r2SCAN+rVV10 run on glassy Hf0.66Nb0.34O2.17 (remark: a learned potential made the glass) finished: average Born dynamical charge of hafnium = 5.21 e, average Born dynamical charge of niobium = 5.80 e, average Born dynamical charge of oxygen = -2.48 e
r2SCAN+rVV10 run on glassy In0.42Sn0.4W0.18O1.97 (remark: a learned potential made the glass) finished: average Born dynamical charge of indium = 3.46 e, average Born dynamical charge of oxygen = -2.10 e, average Born dynamical charge of tin = 4.14 e, average Born dynamical charge of tungsten = 5.69 e
r2SCAN+rVV10 run on glassy In0.67Al0.33O1.5 (remark: a learned potential made the glass) finished: average Born dynamical charge of aluminum = 2.79 e, average Born dynamical charge of indium = 3.21 e, average Born dynamical charge of oxygen = -2.06 e
r2SCAN+rVV10 run on glassy Ge0.31As0.38Se0.31 (remark: a learned potential made the glass) finished: average Born dynamical charge of arsenic = -0.20 e, average Born dynamical charge of germanium = 1.98 e, average Born dynamical charge of selenium = -1.71 e
r2SCAN+rVV10 run on amorphous Ti60Ta40 oxide (remark: a learned potential made the glass) finished: average Born dynamical charge of oxygen = -2.59 e, average Born dynamical charge of tantalum = 6.51 e, average Born dynamical charge of titanium = 5.13 e
r2SCAN+rVV10 run on glassy Ge0.29Sb0.2Se0.51 (remark: a learned potential made the glass) finished: average Born dynamical charge of germanium = 2.08 e, average Born dynamical charge of antimony = 1.92 e, average Born dynamical charge of selenium = -1.82 e
r2SCAN+rVV10 run on glassy HfScSiOxNy (Hf:Sc:Si = 82:12:6, O:N = 70:30) (remark: a learned potential made the glass) finished: average Born dynamical charge of hafnium = 4.87 e, average Born dynamical charge of nitrogen = -3.17 e, average Born dynamical charge of oxygen = -2.60 e, average Born dynamical charge of scandium = 3.89 e, average Born dynamical charge of silicon = 3.46 e
r2SCAN+rVV10 run on glassy BSiOxNy (B:Si = 67:33, O:N = 74:26) (remark: a learned potential made the glass) finished: average Born dynamical charge of boron = 2.18 e, average Born dynamical charge of nitrogen = -1.94 e, average Born dynamical charge of oxygen = -1.65 e, average Born dynamical charge of silicon = 3.30 e
r2SCAN+rVV10 run on amorphous Hf66Zr34 oxide (remark: a learned potential made the glass) finished: average Born dynamical charge of hafnium = 5.00 e, average Born dynamical charge of oxygen = -2.52 e, average Born dynamical charge of zirconium = 5.14 e
r2SCAN+rVV10 run on amorphous In62Zn25Si13 oxide (remark: a learned potential made the glass) finished: average Born dynamical charge of indium = 3.21 e, average Born dynamical charge of oxygen = -2.04 e, average Born dynamical charge of silicon = 3.26 e, average Born dynamical charge of zinc = 2.12 e
r2SCAN+rVV10 run on glassy AlZrOxNy (Al:Zr = 94:6, O:N = 88:12) (remark: a learned potential made the glass) finished: average Born dynamical charge of aluminum = 2.75 e, average Born dynamical charge of nitrogen = -2.20 e, average Born dynamical charge of oxygen = -1.95 e, average Born dynamical charge of zirconium = 4.46 e
r2SCAN+rVV10 run on glassy Sn0.76Zn0.13Ge0.11O1.87 (remark: a learned potential made the glass) finished: average Born dynamical charge of germanium = 3.73 e, average Born dynamical charge of oxygen = -2.05 e, average Born dynamical charge of tin = 4.12 e, average Born dynamical charge of zinc = 2.30 e
r2SCAN+rVV10 run on glassy Zr0.55Ta0.21Al0.17Lu0.07O1.985 (remark: a learned potential made the glass) finished: average Born dynamical charge of aluminum = 3.05 e, average Born dynamical charge of lutetium = 3.78 e, average Born dynamical charge of oxygen = -2.43 e, average Born dynamical charge of tantalum = 5.73 e, average Born dynamical charge of zirconium = 5.14 e
r2SCAN+rVV10 run on amorphous Si89Al11 oxynitride with 56% N (remark: a learned potential made the glass) finished: average Born dynamical charge of aluminum = 2.77 e, average Born dynamical charge of nitrogen = -2.26 e, average Born dynamical charge of oxygen = -1.91 e, average Born dynamical charge of silicon = 3.25 e
r2SCAN+rVV10 run on glassy Ge0.26Se0.61S0.13 (remark: a learned potential made the glass) finished: average Born dynamical charge of germanium = 2.40 e, average Born dynamical charge of sulfur = -1.35 e, average Born dynamical charge of selenium = -0.74 e
r2SCAN+rVV10 run on amorphous Si58Ca16Ti15Al11 oxide (remark: a learned potential made the glass) finished: average Born dynamical charge of aluminum = 2.78 e, average Born dynamical charge of calcium = 2.43 e, average Born dynamical charge of oxygen = -1.79 e, average Born dynamical charge of silicon = 3.29 e, average Born dynamical charge of titanium = 3.93 e
r2SCAN+rVV10 run on glassy Al0.87La0.13O1.5 (remark: a learned potential made the glass) finished: average Born dynamical charge of aluminum = 2.73 e, average Born dynamical charge of lanthanum = 3.93 e, average Born dynamical charge of oxygen = -1.92 e
r2SCAN+rVV10 run on glassy AlOxNy (O:N = 61:39) (remark: a learned potential made the glass) finished: average Born dynamical charge of aluminum = 2.66 e, average Born dynamical charge of nitrogen = -2.28 e, average Born dynamical charge of oxygen = -2.00 e
r2SCAN+rVV10 run on glassy HfAlOxNy (Hf:Al = 89:11, O:N = 57:43) (remark: a learned potential made the glass) finished: average Born dynamical charge of aluminum = 3.03 e, average Born dynamical charge of hafnium = 4.80 e, average Born dynamical charge of nitrogen = -3.22 e, average Born dynamical charge of oxygen = -2.63 e
r2SCAN+rVV10 run on amorphous Ge21Se68Te11 (remark: a learned potential made the glass) finished: average Born dynamical charge of germanium = 2.47 e, average Born dynamical charge of selenium = -0.84 e, average Born dynamical charge of tellurium = 0.55 e
r2SCAN+rVV10 run on glassy Sn0.63In0.24Ga0.13O1.81 (remark: a learned potential made the glass) finished: average Born dynamical charge of gallium = 3.10 e, average Born dynamical charge of indium = 3.34 e, average Born dynamical charge of oxygen = -2.07 e, average Born dynamical charge of tin = 4.07 e
r2SCAN+rVV10 run on glassy Zr0.54Hf0.46O2 (remark: a learned potential made the glass) finished: average Born dynamical charge of hafnium = 5.05 e, average Born dynamical charge of oxygen = -2.53 e, average Born dynamical charge of zirconium = 5.09 e
r2SCAN+rVV10 run on glassy SiZrAlOxNy (Si:Zr:Al = 72:21:7, O:N = 28:72) (remark: a learned potential made the glass) finished: average Born dynamical charge of aluminum = 2.82 e, average Born dynamical charge of nitrogen = -2.57 e, average Born dynamical charge of oxygen = -2.18 e, average Born dynamical charge of silicon = 3.33 e, average Born dynamical charge of zirconium = 4.53 e
r2SCAN+rVV10 run on glassy Ge0.21Si0.18As0.27Se0.34 (remark: a learned potential made the glass) finished: average Born dynamical charge of arsenic = -0.50 e, average Born dynamical charge of germanium = 1.69 e, average Born dynamical charge of selenium = -1.69 e, average Born dynamical charge of silicon = 2.01 e